First-principles data

Within r²SCAN, Ba2AlIr3O12 (R-3m) is found to have a ρ of 7.24 g/cm^3.
Within r²SCAN, AgZn4Al2 (R-3m) is found to have a ρ of 6.30 g/cm^3.
Within r²SCAN, Ba2Zn2F9 (Pnma) is found to have a ρ of 5.20 g/cm^3.
Within r²SCAN, ordered Ba0.75Sr0.125Ca0.125 (Amm2) (remark: elastically unstable) is found to have a ρ of 3.18 g/cm^3.
Within r²SCAN, Co3Pt (I4/mmm) is found to have a ρ of 12.7 g/cm^3.
intermetallic La2ScCu (P4mm) was studied in r²SCAN, where its ρ equals 5.95 g/cm^3.
ZnGa6Al2 (P-6m2) was studied in r²SCAN, where its ρ equals 5.80 g/cm^3.
the cesium iron fluoride CsFeF4 (P4/nmm) was studied in r²SCAN+U, where its ρ equals 4.40 g/cm^3.
intermetallic Hf3Mn2Zn (P4/mmm) was studied in r²SCAN, where its ρ equals 11.2 g/cm^3.
Ba2FeTiO6 (P3m1) was studied in r²SCAN+U, where its ρ equals 6.01 g/cm^3.
Within r²SCAN+U, the cobalt aluminum fluoride CoAlF5 (C2/m) is found to have a ρ of 3.69 g/cm^3.
Within r²SCAN, the iron niobium selenide FeNb2Se4 (C2/m) is found to have a ρ of 6.69 g/cm^3.
C5H4O3N2 (Cmc21) was studied in r²SCAN+rVV10 (remark: elastically unstable), where its ρ equals 1.84 g/cm^3.
Within r²SCAN, intermetallic CePdIn2 (Cmcm) is found to have a ρ of 8.48 g/cm^3.
Within r²SCAN+U, FeGa2TeO8 (Cmmm) is found to have a ρ of 6.05 g/cm^3.
Within r²SCAN, BiMg2VO6 (Cmcm) is found to have a ρ of 5.07 g/cm^3. When it is measured, the density is 5.093 g/cm³ (single crystal, calculated from X-ray cell, single-crystal X-ray diffraction).
intermetallic Fe5Ni (P4/mmm) was studied in r²SCAN (remark: elastically unstable), where its ρ equals 7.96 g/cm^3.
the lanthanum copper cobalt oxide La3Cu2CoO9 (P-3m1) was studied in r²SCAN+U, where its ρ equals 7.29 g/cm^3.
Within r²SCAN+rVV10, intermetallic BaAgZnBi2 (I-4m2) is found to have a ρ of 8.37 g/cm^3.
Within r²SCAN, Sr2ZnIrO6 (P-1) is found to have a ρ of 7.11 g/cm^3.
Within r²SCAN, Yb2CuGe6 (Amm2) is found to have a ρ of 8.03 g/cm^3.
Within r²SCAN, intermetallic BaMgIn2Sn (Imm2) is found to have a ρ of 5.66 g/cm^3.
intermetallic Ba6ZnIn (I4/mmm) was studied in r²SCAN, where its ρ equals 4.06 g/cm^3.
Na3La2(BO3)3 (Amm2) was studied in r²SCAN, where its ρ equals 4.09 g/cm^3.